Simulation summary

Ge2SiC in P-4m2, #115, -1.5% biaxial strain in the (001) plane / PBE / average DOS within approximately ±0.2 eV of the Fermi level: 0.074 states/eV per atom / E_strained − E_unstrained: 4.920 meV atom⁻¹ / mean biaxial stress (tension positive): -3.101 GPa